FePd4 (space group R-3m) by MACE-MPA-0 (machine-learned potential) -> C44 48.42 GPa, Poisson's ratio (Hill) 0.338, isotropic aggregate V_P 4.599 km/s, polycrystalline transverse sound velocity 2.273 km/s, Θ_D (elastic) 308.4 K
FeCoO2 (space group P3m1) by MACE-MPA-0 (machine-learned potential) -> C44 38.96 GPa, Poisson's ratio (Hill) 0.368, isotropic aggregate V_P 6.468 km/s, polycrystalline transverse sound velocity 2.958 km/s, Θ_D (elastic) 451.3 K
ZnB2ZrO6 (space group R-3) by MACE-MPA-0 (machine-learned potential) -> C44 47.11 GPa, Poisson's ratio (Hill) 0.305, isotropic aggregate V_P 7.035 km/s, polycrystalline transverse sound velocity 3.725 km/s, Θ_D (elastic) 568.8 K
CdIn2SnO6 (space group P-3m1) by MACE-MPA-0+D3(BJ) (machine-learned potential) -> C44 30.12 GPa, Poisson's ratio (Hill) 0.400
Zr3CN2 (space group P-3m1) by MACE-MPA-0 (machine-learned potential) -> C44 174.7 GPa, Poisson's ratio (Hill) 0.242, isotropic aggregate V_P 8.258 km/s, polycrystalline transverse sound velocity 4.820 km/s, Θ_D (elastic) 686.1 K
In2GaAs3 (space group I-4m2), at the lattice parameters of In2GaP3 by PET-MAD-S 1.6 (machine-learned potential) -> C44 40.08 GPa, Poisson's ratio (Hill) 0.360, isotropic aggregate V_P 4.651 km/s, polycrystalline transverse sound velocity 2.178 km/s, Θ_D (elastic) 253.8 K
CoPt2Fe (space group R-3m) by PET-OMat-S (machine-learned potential) -> C44 74.71 GPa, Poisson's ratio (Hill) 0.284, isotropic aggregate V_P 4.471 km/s, polycrystalline transverse sound velocity 2.455 km/s, Θ_D (elastic) 339.5 K
SnSi11 (space group P-4m2) by PET-OMat-S (machine-learned potential) -> C44 63.37 GPa, Poisson's ratio (Hill) 0.227, Vickers hardness (empirical model) 8.107 GPa, isotropic aggregate V_P 7.432 km/s, polycrystalline transverse sound velocity 4.416 km/s, Θ_D (elastic) 523.6 K